Simulation summary

Task: estimate the DFT-PBEsol result for AlB2-type TaB2 in P6/mmm (-2% biaxial strain in the (11-20) plane).
Answer: min. optical phonon freq. at Γ (imag. as negative) 407.6 cm^-1, electron-phonon coupling parameter 0.802 and conduction-electron mean free path at room temperature 7.638 nm